Computed values

We ran WC on the point defect Cu<sub>Mg</sub> in BaCa<sub>2</sub>Mg (space group P4/mmm, no. 123) (sublattice concentration 1/8) and found that its substitution energy E<sub>sub</sub> is 0.51 eV.